Computed values

formula; space group; system; functional; remark; result
gas-phase SnCl4 + AlI3 ligand-exchange product complex before dissociation into SnCl3I and AlClI2; -; singlet; ωB97X-D3(BJ); -; "tin–chlorine distance for the bond that the reaction cleaves 2.98 Å; Sn-Cl MBO (bond broken on reaction) 0.27; aluminum–iodine distance for the bond that the reaction cleaves 4.42 Å; Al-I MBO (bond broken on reaction) 0.00; Sn–I separation for the bond created by the reaction 2.58 Å; bond order (Mayer) of the Sn–I bond formed on going from reactants to products 1.17"
La-doped ferroelectric orthorhombic HfO2 (Pca2_1) with 12.5% of the cations substituted, the dopants clustered on neighboring sites and charge-compensating vacancies on 3.12% of the O sites; -; stress-free, Hf28La4O62 cell, single domain, axis 1 the long one and 3 along the polarization as counted from fluorite; GGA-PBEsol; "not checked against measurements; the polar phase is strongly distorted"; "C11 322 GPa; C22 359 GPa; C33 369 GPa; C23 139 GPa; C13 122 GPa; C12 135 GPa"
α-gallium(III) nitride; -; Ir dopant on a Ga site, net spin 1 μB at charge +1 and 2 μB at charge 0; HSE; such values missed their lab check; "E_rel (q = +1, from the q = 0 geometry) 0.61 eV; Huang-Rhys parameter for charge state +1, from the relaxed geometry of charge state 0 13; accepting-mode phonon energy ħΩ for charge state +1, along the +1/0 configuration coordinate 39 meV; E_rel (q = 0, from the q = +1 geometry) 0.61 eV; Huang-Rhys parameter for charge state 0, from the relaxed geometry of charge state +1 14; accepting-mode phonon energy ħΩ for charge state 0, along the +1/0 configuration coordinate 38 meV"
freestanding HfO2 membrane with (011) faces and 6 cation layers, derived from the polar oIII polymorph (Pca2_1); -; polar axis c, with 1 × (OH⁻ added on the positive face and H⁺ added on the negative face) per 37 Å² cell; r²SCAN+rVV10; "the same calculation in HSE06 missed its lab check; sensitive to the arrangement of H; the k-mesh can miss a band edge"; "E_vac − E_VBM(bulk) at the positive polar surface 7.45 eV; ionization energy (IE) from the bulk VBM at the face with negative polarization charge 6.27 eV"
amorphous SiO2 film surface with an areal OH density of 4.1/nm²; -; "H2O adsorbed on a full inhibitor layer of 1,2,4-triazole (bound by triazole + OH* → C2H2N3* + H2O; 3.4 per nm²), 1.45 nm² cell"; r²SCAN+rVV10; "one patch of a glass that a learned potential made; the slab has a lower form"; "closest O···Si contact, O of the molecule to Si of the surface 1.93 Å; closest H···N contact, H of the molecule to N of the surface 1.73 Å; Δd_max(O–H)/d_0 upon adsorption 5 %; Q_Bader(adsorbate) -0.04 e"
MeNH2 adsorbed on bare Ru(0001); -; coverage 0.99 per nm², intact; vdW-DF2; the same calculation in r2SCAN+rVV10 missed its lab check; ΔE_ads (negative means binding) -1.05 eV
amorphous In-Ga-Zn oxide (In:Ga:Zn = 4:1:1); -; "In atom (bonded to 5 O; to 6 O without the defect; 2.85 Å from the defect) at an O vacancy holding one H (charge -1; as H on metal; the missing O was bonded to 3 In and 1 Zn; nearest metals Ga at 1.7 Å, In at 1.7 Å, In at 2.5 Å, In at 2.9 Å and Zn at 3.2 Å)"; HSE06 on r²SCAN geometries; "such values missed their lab check, which had only other elements; a learned potential made the glass; metals trap two of the electrons, and in HSE06 such forms are almost never as stable as charge +1"; nuclear quadrupole interaction constant C_Q(¹¹⁵In) 301 MHz
the aqueous cleavage of the Si-H bond of Si(OSiH3)(SiH3)(OH)-H (a cluster model of silicon with oxygen) by water; -; 3 further explicit waters, in pure water, associative path; ωB97M-V/C-PCM//B3LYP-D4; this method missed its lab check; "largest free energy barrier at 25 °C measured from the reactants or any preceding minimum 96.5 kJ mol⁻¹; log10 of the reaction rate per bond in 1/s from the Eyring equation for pure water at 25 °C -4.1"
reaction CH2N* → CH2* + N* on Si-terminated ZrSi2(021) (axes c < a < b); -; -; harmonic transition-state theory on RPBE//rev-vdW-DF2; -; "log10 of the forward rate coefficient in s⁻¹ at 200 °C 5.0; log10 of the forward rate coefficient in s⁻¹ at 300 °C 6.4; log10 of the forward rate coefficient in s⁻¹ at 400 °C 7.4; log₁₀(k_−1/s⁻¹), reverse step, per site with θ = 1 for each reacting adsorbate, T = 300 °C 0.9"
gas-phase I-loss channel [BBr2I]⁺ → [BBr2]⁺ + I; -; -; ωB97M-V//ωB97X-D3(BJ); not checked against measurements; fragmentation energy at 0 K 0.74 eV
H-covered Si0.75Ge0.25(001)-2×1; -; reaction H* + H* → H2(g) (recombinative desorption) at the two atoms of one dimer (Si-H and Si-H), 2.41 nm² cell; r²SCAN+rVV10; "not checked against measurements; one random arrangement of the alloy"; "E_rxn to fully separated products 2.18 eV; ΔE_rxn (adsorbed products, before desorption) 2.14 eV; desorption energy of the gas-phase product 0.04 eV"
a Si dangling bond (backed by two Si and one O) with added F near the interface of SiO2 on Si(001) (model 3); -; 0.8 Å into the Si from interface 2; HISS; "one site in one model; shallow levels aren't counted; a lower structure may be missing"; thermodynamically stable charge state across the entire band gap of Si 0.00 e
bare RuAl(110) surface; -; "surface Ru atom (bonded to H, 6 Al and 4 Ru, and to C of the adsorbate; 0.1 Å above the adsorbate-free surface's top heavy atom) beside reacted SiMe3Cl (split into C2H6Si (on Ru), CH3 (on Ru) and Cl (on Al and Ru)), coverage 1.00 per nm²"; RPBE ΔSCF on r²SCAN+rVV10 geometries; "its lab check passed, but had no case like this; its calibration, in a metal, may not carry over; other products may be lower"; E_B(Ru 3d5/2) (E_F = 0, calibrated to one experimental line) 278.81 eV
Si(110):H with one Si–H bond per top-layer atom; -; reaction Si-H* + PH3 → Si-PH2* + H2, 1.25 nm² cell; r²SCAN+rVV10; this method missed its lab check on barriers; "activation barrier from the adsorbed state 2.19 eV; transition-state energy relative to the separated reactants 2.05 eV"
amorphous InGaZnO4 of low density (5.53 g/cm³); -; "Ga atom (bonded to 4 O; 3.90 Å from the defect) at an O vacancy (charge +2; the missing O was bonded to 2 Ga and 2 Zn; nearest metals Zn at 2.1 Å, Ga at 2.3 Å, Ga at 2.4 Å, Zn at 2.4 Å and Ga at 2.9 Å)"; r²SCAN; "not checked against measurements; a learned potential made the glass; without the cell's charged background, about 0.2 eV higher per unit of positive charge; with the core hole its sign may differ"; "Ga 1s binding energy shift in the initial-state approximation, relative to the Ga mean in the pristine film 0.29 eV; initial-state chemical shift of the Ga 1s XPS binding energy from the same atom's defect-free value 0.28 eV"
4H-silicon carbide; -; Mn dopant on a Si site, 4H polytype, quasi-cubic (k) Si site, charge +1, 2 unpaired electrons, no free-carrier scattering, 1e20 defects/cm³; PBEsol (partly with r²SCAN force constants) + T-matrix and Boltzmann transport; "the same calculation in r2SCAN missed its lab check on dopants that give free carriers; the defect's scattering is probably a little low; leaves out scattering by the defect's spin or reorientation; from a small supercell, whose images affect the defect strongly"; "phonon thermal conductivity normal to the c-axis at room temperature 236 W m⁻¹ K⁻¹; lattice contribution to the thermal conductivity in the c direction at room temperature 210 W m⁻¹ K⁻¹"
Ca3Rh8B6; Fmmm; r2SCAN structure, axes a < b < c; HSE06 + Boltzmann transport with a constant mean free path; the same calculation in r2SCAN missed its lab check; "ordinary R_H at 295 K (H ∥ a, low-field limit, negative if electron-like) 7.89 ×10⁻¹⁰ m³/C; normal Hall coefficient at 295 K (low field along b, negative for n-type conduction) 1.52 ×10⁻¹⁰ m³/C; ordinary part of the weak-field Hall coefficient at 295 K for H//c (R_H < 0 if electron-like) 1.32 ×10⁻¹⁰ m³/C; ordinary R_H at 295 K (low-field limit, directional average, negative if electron-like) 3.58 ×10⁻¹⁰ m³/C"
gaseous Si2H5Cl; -; name: chlorodisilane; binary-encounter-Bethe (BEB) theory on Hartree-Fock orbitals with an ωB97M-V threshold; not checked against measurements; "total cross section for ionization by electron impact at 100 eV 10.5 Å²; total cross section for ionization by electron impact at 200 eV 7.86 Å²; total cross section for ionization by electron impact at 500 eV 4.39 Å²; total cross section for ionization by electron impact at 1000 eV 2.60 Å²"
diamond (carbon); -; substitutional Re atom, charge -1, no free-carrier scattering, 1e20 defects/cm³; PBEsol (partly with r²SCAN force constants) + T-matrix and Boltzmann transport; "the same calculation in r2SCAN missed its lab check on dopants that give free carriers; from a small supercell, whose images affect the defect strongly"; "reduction in lattice thermal conductivity at room temperature 81 %; 1/κ_defective − 1/κ_pristine at room temperature 1.8 m K/kW"
reaction (Cp)* → CHCHCHCHCH* on Rh(111) precovered with 3.0 I per nm²; -; 1.01 nm² cell; rev-vdW-DF2; -; "carbon–carbon distance in the transition structure (bond being broken) 1.99 Å; absolute value of the transition-state imaginary frequency, frozen slab 515 cm-1; net QTAIM charge on the adsorbate in the transition state -0.31 e; ZPE(TS) − ZPE(reactant state) -0.09 eV"
one zinc atom on an unsupported, defect-free monolayer of GaSe; -; at the transition state for passing through; r²SCAN+rVV10; -; "distance from the sheet's mid-plane 3.55 Å; Bader charge on the Zn atom 0.29 e; Hirshfeld moment on Zn 0.24 Bohr magnetons; total spin moment M_tot 0 Bohr magnetons; closest Zn–Se distance 2.45 Å; closest Zn–Ga distance 2.49 Å"
two-atom system of uncharged Mo and Tc in free space; -; lowest electronic state found, head-on collision, by centre-of-mass energy; scalar-relativistic r²SCAN; "not checked against measurements; r2SCAN's free Tc atom has a configuration that isn't the lowest in CCSD(T)"; "classical turning point at 1 eV 1.637 Å; classical turning point at 3 eV 1.583 Å; classical turning point at 10 eV 1.474 Å; classical turning point at 30 eV 1.319 Å; classical turning point at 100 eV 1.107 Å; classical turning point at 300 eV 0.902 Å"
zinc blende SiGe; -; complex formed by a H interstitial and an O interstitial, an ordered alloy, charge +1, C1 symmetry, atom: the defect's H, with 1 O as neighbours; r²SCAN; further local modes may be missing; "largest principal self-force constant with all other atoms frozen 40.7 eV/Å²; on-site force constant along the intermediate principal axis (all other atoms fixed) 4.52 eV/Å²; on-site force constant along the softest direction (all other atoms fixed) 0.45 eV/Å²; decrease in harmonic zero-point energy on replacing hydrogen with deuterium 84 meV"
Mo(110) with 5.4 Cl per nm² on its terrace; -; etch step *MoOCl + *Cl → MoOCl2(g) (the Mo is an adatom, and takes Cl from the terrace), 1.12 nm² cell; RPBE//r²SCAN+rVV10; not checked against measurements; "activation barrier 0.11 eV; reverse activation barrier relative to the adsorbed products 0.14 eV"